Calculated properties

| compound | symmetry | system | theory | remark | result |
|---|---|---|---|---|---|
| amorphous In-Ga-Zn oxide (In:Ga:Zn = 1:4:1) | - | Ga atom (bonded to 5 O; 3.64 Å from the defect) (the higher in shift of 2 such) at interstitial H (charge +1; as a hydroxyl; nearest metals Ga at 2.4 Å, Ga at 2.4 Å, Ga at 2.8 Å, Zn at 2.9 Å and Ga at 3.0 Å) | r²SCAN | not checked against measurements; a learned potential made the glass; without the cell's charged background, about 0.2 eV higher per unit of positive charge; with the core hole its sign may differ | Ga 1s BE shift (initial state only) vs. mean Ga BE of the defect-free film -0.17 eV; initial-state Ga 1s core-level binding energy shift relative to the same atom in the defect-free structure -0.03 eV |
| CH3C(C)CH2_ads → CH3C(C)CH_ads + H_ads on silicon-terminated Mo5Si3(110) | - | - | RPBE//rev-vdW-DF2 | not checked against measurements | reaction energy relative to isolated adsorbed species, without coadsorbate interactions 0.17 eV |
| ZrHfO4 | Pc | Mg_Hf-W_Hf associate, polar orthorhombic phase, Hf and Zr in alternate (001) planes, charge -1, spin 1/2, about C1 symmetry, nucleus: Hf with 7 O at 2.03 to 2.26 Å, 3.81 Å from the atom with the most spin | DD-PBE0 on HSE06 geometries | hardly checked against measurements for such a metal; the isotropic part lacks core polarization | Hf-177 isotropic HFCC 3.50 MHz; axial part (A∥ − A_iso)/2 of the ¹⁷⁷Hf hyperfine tensor 0.35 MHz |
| aqueous conversion of [La(C5H7O2)(OH)(H2O)4]⁺ (distorted pentagonal bipyramidal, singlet, ligand bound by 2 carbonyl O) to [La(C5H7O2)(OH)(H2O)2]⁺ (trigonal bipyramidal, singlet, ligand bound by 2 carbonyl O) | - | balanced by liquid water; ligand, in any protonation state: acetylacetonate | LC-ωPBE-D3(BJ)/SMD//B3LYP-D4 with no outer waters | not checked against measurements | standard Gibbs energy change (ΔG°, 25 °C) -5.1 kJ/mol |
| wurtzite BeO | P63mc | V_Be, net spin 1 μB at charge -1 and 0 μB at charge -2 | DD-r²SCAN + one-dimensional multiphonon theory with HSE06 coupling | from an extrapolated curve; other routes probably dominate; such values missed their lab check badly, and real capture can be far faster | hole-capture cross section of the -2 charge state at 300 K, direct multiphonon process 2.9e-19 cm² |
| diamond cubic Si | Fd-3m | Zn_Si-Zn_Si associate, net spin 2 μB at charge 0 and 1 μB at charge -1 | HSE06 | the spin is unsure; such barriers missed their lab check, and real ones can be far lower | nonradiative hole capture barrier in the Marcus approximation, charge state -1 before capture 0.27 eV |
| gaseous Hf(NH2)2(NMe2)2 | - | name: diamidobis(dimethylamido)hafnium | binary-encounter-Bethe (BEB) theory on G0W0 levels//ωB97X-D3(BJ) | not checked against measurements | electron collisional ionisation rate coefficient in a Maxwellian plasma with kT_e = 2 eV 1.3e-15 m³/s; electron collisional ionisation rate coefficient in a Maxwellian plasma with kT_e = 3 eV 8.1e-15 m³/s; electron collisional ionisation rate coefficient in a Maxwellian plasma with kT_e = 5 eV 4.5e-14 m³/s; electron collisional ionisation rate coefficient in a Maxwellian plasma with kT_e = 10 eV 2.1e-13 m³/s |
| hydroxylated (101) surface of α-cristobalite SiO2, 4.9 OH nm⁻², all single silanols | - | reaction Ni(CO)4 → Ni(CO)3* + CO (neutral ligand's displacement), 1.63 nm² cell | ωB97M-V//r²SCAN+rVV10 | not checked against measurements | reactant adsorption energy (negative if bound) -0.50 eV; reaction energy from separated reactants to separated products 0.60 eV; ΔE_rxn from the separated reactants to the separated products, at the most favourable site found 0.45 eV; reaction energy excluding product desorption (separated reactants to adsorbed products) 0.44 eV; energy cost of desorbing the gaseous product from the surface 0.16 eV |
| a free-standing (101) film of 6 cation layers cut from anatase (I41/amd) TiO2 | - | 2×1 cell, bare, doped with 1 Ba for Ti and 1 O vacancy per 39 Å² cell, dopants in the second cation layer | r²SCAN+rVV10 | not checked against measurements | solution energy (taking up rock-salt BaO and giving off rutile TiO2) 0.409 eV per Ba; vacuum-level step change ΔΔE_vac (doped minus undoped, dopant side minus opposite side) 0.28 eV |
| H-substituted Ti5Si3(0001) (one Si replaced in the terminating Si/Ti plane) | - | H sits at the side of the vacancy, whose formation is included | rev-vdW-DF2 | this method missed its lab check on pure metals; not fully relaxed; metastable, as the impurity lies lower away from the site | substitution energy of H for Si, H from gaseous ½ H2, Si returned to solid Si 1.36 eV; segregation energy ΔE_seg referenced to a like site 5.1 Å beneath the surface (negative values favour this site) -1.60 eV |
| amorphous In2O3 | - | O atom (bonded to 4 In; to 3 In without the defect; 3.42 Å from the defect) at an O vacancy (charge +2; the missing O was bonded to 3 In; nearest metals In at 2.1 Å, In at 2.2 Å, In at 2.4 Å, In at 2.8 Å and In at 3.3 Å) | r²SCAN | such values missed their lab check; a learned potential made the glass | C_Q(¹⁷O) 3.12 MHz; quadrupole asymmetry parameter η 0.38 |
| 2H-AlN | - | B_Al-Y_Al associate, charge -1, Cs symmetry, local vibrational mode: the highest of 3, mainly a stretch of N-B | r²SCAN | - | ¹¹B→¹⁰B isotope shift of the harmonic frequency for the defect's B atom 27.9 cm-1; harmonic ¹⁴N → ¹⁵N isotope shift for an N atom 1.52 Å from the defect B atom -7.9 cm-1 |